Computed values

compound  space group  functional  m* of holes parallel to the (001) plane [m_0]  mh* (∥ c) [m_0]
La2Be2GeO7  P-421m  r2SCAN  2.7  2.9